First-principles data

1. gallium nitride (GaN), (Li_Ga + B_Ga) complex, charge -1, spin 1/2, about C1 symmetry, nucleus: Ga with 4 N at 1.94 to 2.00 Å, 3.27 Å from the atom with the most spin: r2SCAN on HSE06 geometries (remark: the sign means little, as η is near 1) ⁶⁹Ga quadrupolar coupling constant C_Q 6.65 MHz